Interstitial C next to interstitial O in 4H-SiC (P63mc) (net spin 1 μB at charge +1 and 0 μB at charge 0) was studied in HISS (remark: such values missed their lab check), where its relaxation energy in charge state +1, from the equilibrium geometry of charge state 0 equals 1.00 eV, its Huang–Rhys factor for lattice relaxation after the charge-state change 0 → +1, evaluated in charge state +1 equals 23, its effective phonon frequency ħΩ for charge state +1 in the +1/0 configuration coordinate diagram equals 42 meV, its relaxation energy in charge state 0, from the equilibrium geometry of charge state +1 equals 0.67 eV, its Huang–Rhys factor for lattice relaxation after the charge-state change +1 → 0, evaluated in charge state 0 equals 11 and its effective phonon frequency ħΩ for charge state 0 in the +1/0 configuration coordinate diagram equals 54 meV.

W at the Al position (W_{Al}) in wurtzite aluminium nitride (P63mc) (overall spin moment 0 μB when the defect charge is +3, 1 μB when it is +2) was studied in DD-r2SCAN (remark: such values missed their lab check), where its relaxation energy in charge state +3, from the equilibrium geometry of charge state +2 equals 0.86 eV, its Huang–Rhys factor for lattice relaxation after the charge-state change +2 → +3, evaluated in charge state +3 equals 14, its effective phonon frequency ħΩ for charge state +3 in the +3/+2 configuration coordinate diagram equals 53 meV, its relaxation energy in charge state +2, from the equilibrium geometry of charge state +3 equals 0.84 eV, its Huang–Rhys factor for lattice relaxation after the charge-state change +3 → +2, evaluated in charge state +2 equals 14 and its effective phonon frequency ħΩ for charge state +2 in the +3/+2 configuration coordinate diagram equals 51 meV.

The H-Nb pair (H_{i}–Nb_{Hf}) in monoclinic hafnium(IV) oxide (N↑ − N↓ equivalent to 1 μB at q = -1 and 2 μB at q = -2, higher-lying local minimum at q = -1) was studied in HISS (remark: the pair isn't bound at some charges; such values missed their lab check), where its relaxation energy in charge state -1, from the equilibrium geometry of charge state -2 equals 1.06 eV, its Huang–Rhys factor for lattice relaxation after the charge-state change -2 → -1, evaluated in charge state -1 equals 18, its effective phonon frequency ħΩ for charge state -1 in the -1/-2 configuration coordinate diagram equals 53 meV, its relaxation energy in charge state -2, from the equilibrium geometry of charge state -1 equals 1.06 eV, its Huang–Rhys factor for lattice relaxation after the charge-state change -1 → -2, evaluated in charge state -2 equals 19 and its effective phonon frequency ħΩ for charge state -2 in the -1/-2 configuration coordinate diagram equals 50 meV.

The H-C pair (H_{i}–C_{O}) in α-aluminum(III) oxide (overall spin moment 0 μB when the defect charge is +1, 1 μB when it is 0) was studied in DD-r2SCAN (remark: a lower electronic state was found; such values missed their lab check), where its relaxation energy in charge state +1, from the equilibrium geometry of charge state 0 equals 2.01 eV and its relaxation energy in charge state 0, from the equilibrium geometry of charge state +1 equals 5.19 eV.

Se on O's site in monoclinic ZrO2 (P21/c) (on the O site with 3 Zr neighbours at a mean 2.09 Å, net spin 1 μB at charge +1 and 0 μB at charge 0) was studied in HISS (remark: it has rearranged away from the named sites; one charge is never the lowest (negative U); such values missed their lab check), where its relaxation energy in charge state +1, from the equilibrium geometry of charge state 0 equals 1.08 eV, its Huang–Rhys factor for lattice relaxation after the charge-state change 0 → +1, evaluated in charge state +1 equals 32, its effective phonon frequency ħΩ for charge state +1 in the +1/0 configuration coordinate diagram equals 28 meV, its relaxation energy in charge state 0, from the equilibrium geometry of charge state +1 equals 1.35 eV, its Huang–Rhys factor for lattice relaxation after the charge-state change +1 → 0, evaluated in charge state 0 equals 39 and its effective phonon frequency ħΩ for charge state 0 in the +1/0 configuration coordinate diagram equals 30 meV.

The Li-C pair (Li_{i}–C_{O}) in alpha-quartz silicon(IV) oxide (N↑ − N↓ equivalent to 2 μB at q = +1 and 1 μB at q = 0, higher-lying local minimum at q = +1) was studied in r2SCAN (remark: the pair isn't bound at some charges; from an extrapolated curve; such values missed their lab check), where its relaxation energy in charge state +1, from the equilibrium geometry of charge state 0 equals 1.00 eV and its Huang–Rhys factor for lattice relaxation after the charge-state change 0 → +1, evaluated in charge state +1 equals 18.